Simulation summary

We ran ωB97X-D3(BJ) on gaseous GaMe(NMe2)2⁺ (doublet, cation of: bis(dimethylamido)(methyl)gallium) and found that its distance from central Ga to ligand C is 1.928 Å, its center-to-ligand d_min(Ga–N) is 1.782 Å, its longest Ga–N distance from the central atom to a ligand is 2.013 Å, its smallest carbon–gallium–nitrogen angle is 112 °, its maximum C-Ga-N angle is 140 ° and its N–Ga–N angle is 108 °.
We ran ωB97X-D3(BJ) on gaseous GaMe2(OPh)⁺ (doublet, cation of: dimethyl(phenoxo)gallium) and found that its distance from central Ga to ligand C is 1.925 Å, its Ga–O distance is 1.957 Å, its C–Ga–C angle is 148 °, its smallest carbon–gallium–oxygen angle is 104 ° and its maximum C-Ga-O angle is 108 °.
We ran ωB97X-D3(BJ) on the exit-channel complex of the gas-phase Ga(C2H5)3 + AlCl3 → Ga(C2H5)2Cl + Al(C2H5)Cl2 ligand exchange (spin singlet) and found that its Ga-C bond length (bond that breaks during the reaction) is 4.75 Å, its MBO of the Ga–C bond that breaks in the reaction is 0.00, its Al-Cl bond length (bond that breaks during the reaction) is 2.25 Å, its MBO of the Al–Cl bond that breaks in the reaction is 0.73, its Ga-Cl bond distance (bond that forms during the reaction) is 2.40 Å and its MBO(Ga–Cl) for the bond formed during the reaction is 0.46.
When gaseous GaMe2(NHtBu)⁻ (doublet, anion of: (tert-butylamido)dimethylgallium) is calculated with ωB97X-D3(BJ) (remark: the ion is at best metastable), the distance from central Ga to ligand C is 2.031 Å, the Ga–N distance is 1.944 Å, the C–Ga–C angle is 112 °, the smallest carbon–gallium–nitrogen angle is 103 ° and the maximum C-Ga-N angle is 111 °.
We ran ωB97X-D3(BJ) on gaseous GaMe2(StBu) (name: (tert-butanethiolato)dimethylgallium) and found that its distance from central Ga to ligand C is 1.966 Å, its Ga–S distance is 2.194 Å, its C–Ga–C angle is 122 °, its smallest carbon–gallium–sulfur angle is 112 ° and its maximum C-Ga-S angle is 125 °.
When gaseous GaMe2(SiMe3)⁻ (doublet, anion of: dimethyl(trimethylsilyl)gallium) is calculated with ωB97X-D3(BJ), the distance from central Ga to ligand C is 2.037 Å, the Ga–Si distance is 2.418 Å, the C–Ga–C angle is 110 ° and the angle C-Ga-Si is 112 °.
When gaseous GaMe(Me-amd)⁺ (singlet, cation of: (N,N'-dimethylacetamidinato)(methyl)gallium) is calculated with ωB97X-D3(BJ), the distance from central Ga to ligand C is 1.916 Å, the distance from central Ga to ligand N is 1.921 Å, the angle C-Ga-N is 145 ° and the N–Ga–N angle is 70 °.
When the exit-channel complex of the gas-phase Ga(C2H5)3 + AlH3 → GaH(C2H5)2 + AlH2(C2H5) ligand exchange (spin singlet) is calculated with ωB97X-D3(BJ), the Ga-C bond length (bond that breaks during the reaction) is 3.80 Å, the MBO of the Ga–C bond that breaks in the reaction is 0.00, the Al-H bond length (bond that breaks during the reaction) is 1.74 Å, the MBO of the Al–H bond that breaks in the reaction is 0.51, the Ga-H bond distance (bond that forms during the reaction) is 1.77 Å and the MBO(Ga–H) for the bond formed during the reaction is 0.44.